bixbyite In$_{2}$O$_{3}$, $\mathrm{Zn_{In}}$-$\mathrm{V_{In}}$ associate, In sites with 6 O ligands, mean bond length 2.18 Å, and 6 O ligands, mean bond length 2.19 Å, net spin moment 4 μB when the charge is +2 and 3 μB when it is +1; DD-r2SCAN (remark: the same atoms are lower as another defect; the spin is unsure; the host also self-traps holes; such values missed their lab check); vertical photoionization energy (hole release from charge +2): 2.16 eV
alpha-Al$_{2}$O$_{3}$ (R$\bar{3}$c, rhombohedral), $\mathrm{Mo_{Al}}$, total magnetic moment 1 μB for q = -2 and 0 μB for q = -3; HISS (remark: such values missed their lab check); vertical photoionization energy (electron release from charge -3): 1.80 eV; vertical emission energy if radiative (hole capture at charge -3): 7.64 eV